wurtzite GaN (space group P63mc), Ca on Ga's site next to P on N's site, charge 0, spin 1/2, about C3v symmetry by r2SCAN on HSE06 geometries -> total spin-up minus spin-down population of the Ca atoms 0.08 electrons, total spin-up minus spin-down population of the Ga atoms 0.01 electrons, total spin-up minus spin-down population of the N atoms 0.31 electrons, total spin-up minus spin-down population of the P atoms 0.59 electrons